| formula | symmetry | functional | result |
|---|---|---|---|
| Mg4NiPd | P4/mmm | DFT-r2SCAN | shortest Mg–Ni bond length 2.65 Å; shortest Mg–Pd bond length 2.71 Å |
| Te3Cl2 | P2_1/c | r2SCAN+rVV10 | hole effective mass along a direction 15° from [101] 0.87 m_0; effective hole mass parallel to b 1.6 m_0; hole effective mass along a direction 13° from [10−1] 1.9 m_0 |